Computed values

Calculations on VCrMnGe [F4̄3m, No. 216] with PBEsol (remark: doubtful) yield a lattice parameter a of 5.760 angstrom, a ρ of 8.011 g/cm3, a mean nearest-neighbor separation of 2.494 angstrom, a d_min(Cr–first shell) of 2.494 angstrom and a maximum distance from Cr to its first-shell neighbors of 2.494 angstrom.

With HSE06+D3, we obtain for Ga3Se2S [P3m1] (at 8 GPa) a calculated direct band gap of 2.166 eV.